Calculated properties

Q: What does r2SCAN give for F-doped Σ9 (114)[1$\bar{1}$0] symmetric tilt grain boundary of fcc Cu (solute on the most highly compressed Cu site, 1.08 nm² of boundary per solute atom) (remark: this method missed its lab check)?
A: The solute binding energy relative to a substitutional site in bulk Cu, negative if bound is -0.27 eV.

Task: estimate the r2SCAN result for Au at the coincidence interface of Cu(111) with Ta-terminated WC-type TaN(0001) (one solute atom per 0.66 nm², matched at 4:3 surface cells, rotated by 30°, TaN strained by -0.6% and -0.6%) (remark: not checked against measurements; an idealized interface, with no sites tried inside the TaN).
Answer: minimum segregation energy over all sites, relative to a substitutional site in bulk Cu (negative if bound) -0.03 eV